Simulation summary

Crystal & System & Method & Remark & Density of states within about 0.2 eV of the Fermi level [states/eV per atom] \\
\hline
4H-Ag & (0001) facet, 4.7 Å thin film & DFT-LDA & doubtful: the k-mesh, or the interpolation on it, may be too coarse & 0.302 \\